Task: estimate the r2SCAN on r2SCAN+rVV10 geometries result for a polar o-phase (Pca21) HfO2 (011) film with 8 layers of metal ions and vacuum on both sides (polar axis [001], H2O-covered surfaces (3 H2O/37 Å² each)) (remark: not checked against measurements; sensitive to the arrangement of H).
Answer: vacuum level of the positively polarized surface relative to the negatively polarized surface -2.51 eV

Task: estimate the r2SCAN on r2SCAN+rVV10 geometries result for a free-standing (101) film of 16 cation layers cut from polar orthorhombic (Pca21) Hf0.5Zr0.5O2 (polar axis c, Hf and Zr in alternate planes, bare) (remark: not checked against measurements; unsure, as the film's gap is nearly or fully closed in r2SCAN+rVV10; it may have no barrier to the lower form; only metastable).
Answer: vacuum level of the positively polarized surface relative to the negatively polarized surface -4.66 eV